La12Cu6O25 (C2) by Boltzmann equation in r²SCAN+U -> wave-like tunneling fraction of the lattice thermal conductivity at 300 K from the Boltzmann transport equation with r2SCAN+U 52.94 %, mean relative phonon linewidth at 300 K (r2SCAN+U) 5.4 %
BaZnMoF7 (P21/c) by Boltzmann equation in r²SCAN+U -> wave-like tunneling fraction of the lattice thermal conductivity at 300 K from the Boltzmann transport equation with r2SCAN+U 31.37 %, mean relative phonon linewidth at 300 K (r2SCAN+U) 4.2 %
VO (No. 59) by Boltzmann equation in r²SCAN+U -> wave-like tunneling fraction of the lattice thermal conductivity at 300 K from the Boltzmann transport equation with r2SCAN+U 0.17 %, mean relative phonon linewidth at 300 K (BTE, r2SCAN+U) 0.53 %
CuBe2CoO4 (I-4) by Boltzmann equation in r²SCAN+U -> wave-like tunneling fraction of the lattice thermal conductivity at 300 K from the Boltzmann transport equation with r2SCAN+U 2.61 %, mean relative phonon linewidth at 300 K (BTE, r2SCAN+U) 1.74 %